Simulation summary

Sr₃Al₂O₆ [C2/c], (100) surface; r²SCAN; ionization energy: 4.81 eV
Cu₂GeSeS₂ [Cmc2₁], (100) surface; r²SCAN; ionization energy: 4.97 eV